Task: estimate the DFT-r2SCAN result for InGeF7 (#4) (evaluated at temperature T = 600 K).
Answer: lattice thermal conductivity (k_L) 1.4 W/m·K, isotope-pure lattice thermal conductivity (LTC) 1.4 W/m·K, lattice thermal conductivity including grain-boundary scattering (100 nm grains) 1.4 W/m·K, thermal diffusivity of the lattice 0.44 mm²/s, isochoric heat capacity per unit volume 3.20 MJ/(m³ K) and anharmonic phonon linewidth as a percentage of phonon frequency (weighted by heat capacity) 7.3